According to DFT (PBEsol), orthorhombic Na3F2Cl in Immm (chemically ordered, Imm2) has a total-energy difference E − E(ordered Immm) of 0.001 meV per atom. According to optB88-vdW, monoclinic Mn2ZnS3 in C2/m (chemically ordered, C2/m) (remark: not the ground state; doubtful: it includes the strain energy of another functional's geometry) has a total-energy difference E − E(ordered Immm) of -2.073 meV per atom. According to DFT (PBEsol), monoclinic ZrTa2C3 in C2/m (chemically ordered, C2/m) (remark: doubtful: it includes the strain energy of another functional's geometry) has a total-energy difference E − E(ordered Immm) of -9.750 meV per atom. According to PW91, monoclinic Zr2NbN3 in C2/m (remark: doubtful: it includes the strain energy of another functional's geometry) has a total-energy difference E − E(ordered Immm) of -1.869 meV per atom. According to PW91, orthorhombic GeSi3O8 in Pmmm (remark: doubtful: it includes the strain energy of another functional's geometry) has a total-energy difference E − E(ordered Immm) of 7.197 meV per atom. At the rigid-ion Morse (force field) level, orthorhombic Sn3GeO8 in Cmmm shows a total-energy difference E − E(ordered Immm) of -8.211 meV per atom. At the LAK level, orthorhombic Hf3TiO8 in Pmm2 (remark: doubtful: it includes the strain energy of another functional's geometry) shows a total-energy difference E − E(ordered Immm) of 2.674 meV per atom. At the rigid-ion Morse (force field) level, orthorhombic SiGe3O8 in Pmmm shows a total-energy difference E − E(ordered Immm) of 1.025 meV per atom. According to DFT (PBE), orthorhombic HfZr3O8 in Pmmm has a total-energy difference E − E(ordered Immm) of 0.111 meV per atom. At the DFT (r2SCAN) level, orthorhombic TiV3O8 in Cmmm (remark: doubtful: it includes the strain energy of another functional's geometry) shows a total-energy difference E − E(ordered Immm) of -0.898 meV per atom.